Simulation summary

Ga4BAs5 (space group R3m), +0.5% uniaxial strain along [11-20] by HSE => volume 21.1 Å³ per atom
SnCdPb3S5 (space group R3m) by r²SCAN => volume 24.9 Å³ per atom
AlIn4N2As3 (space group R3m), on the lattice of Ga4AlN2As3 by GGA-PBEsol (remark: without LO-TO splitting) => top optical phonon 605 cm⁻¹
PbGeAs2 (space group I-42d) by MS1 => volume 26.3 Å³ per atom
SrZrO2Te (space group P4mm) by SevenNet-l3i5 (machine-learned potential) (remark: without LO-TO splitting) => top optical phonon 391 cm⁻¹
CdRb2F4 (space group I4/mmm), +0.8% biaxial strain in the (001) plane by WC => calculated band gap 3.87 eV
Sr2MnO2Cl2 (space group I4/mmm) by r²SCAN => net moment 0.71 μB per atom
B2NP (space group P-4m2), +3% biaxial strain in the (110) plane, other dimensions held by GFN1-xTB (tight binding) (remark: without LO-TO splitting) => top optical phonon 887 cm⁻¹
trilithium arsenide (space group Fm-3m) by r²SCAN => calculated smallest direct gap 2.987 eV
Ca4AsBiO (space group I4mm) by r²SCAN (remark: doubtful) => lattice thermal conductivity along the c axis at 300 K 2.151 W/(m K)
PtLaSbO6 (space group P312), -1.6% biaxial strain in the (0001) plane by GGA-PBEsol => volume 13.7 Å³ per atom
Zn2SiGeSb4 (space group I-4) by HSE => hole mass (harmonic mean over directions) 0.114 m_e, energy of mixing from ZnGeSb2 and ZnSiSb2 in the I-42d structure 0.162 meV/atom